First-principles data

Crystal & Space group & Theory & Undoped conductivity σ divided by scattering time τ at 900 K [×10¹⁸ per Ω m s] \\
\hline
Ca2Bi2O2S3 & C2/m & HSE06 with spin–orbit coupling & 0.00012 \\